According to TM, a sodium substitutional on zirconium in HfZr2NbN4 (space group P4/mmm, No. 123) (site fraction 1/8) has a density of states N(E) averaged over approximately EF ± 0.4 eV of 0.328 states/eV per atom. At the r2SCAN+rVV10 level, a 2D sheet of MoVPt2Se8 (space group P2, No. 3) (1L) (remark: doubtful) shows a largest on-site spin moment of 1.506 Bohr magnetons. According to DFT-PBEsol, Sc3Te (space group Cmcm) has a bulk modulus of 71 GPa. According to DFT-PBEsol, a neutral Pt-on-W antisite in W2IrPt (space group P4/mmm) (36-atom cell, from the pure elements) (remark: doubtful) has a formation energy E_f of 0.19 eV. According to DFT-PBEsol, a neutral Te vacancy (site 1 of 3) in Pb6S2SeTe3 (space group C2) (36-atom cell, from the pure elements) has a formation energy E_f of 1.98 eV. According to DFT (r2SCAN), a NbPdSi(1 1 0) slab (space group Pnma, No. 62) (thickness t = 4.9 Å) has a specific surface energy of 2.24 J/m2. According to MACE-MPA-0 (machine-learned potential), Cs2TaBr6 (space group Fm-3m, No. 225) has a GH of 4.25 GPa, a Young's modulus (Voigt–Reuss–Hill average) of 11.02 GPa, a stiffness matrix element C11 of 16.43 GPa, a stiffness matrix element C12 of 5.35 GPa, a stiffness matrix element C44 of 3.56 GPa and a polycrystalline Poisson's ratio ν (Hill average) of 0.297. At the PET-OMAD-S+D3(BJ) (machine-learned potential) level, KNa2Au3As2 (space group R-3m, No. 166) shows a cell volume per atom of 21.8 Å^3/atom.